DFT results

With PBE, we obtain for Y3TiO6 in R3 (remark: doubtful) an electronic density of states near the Fermi level (within about 0.4 eV) of 0.337 states/eV per atom.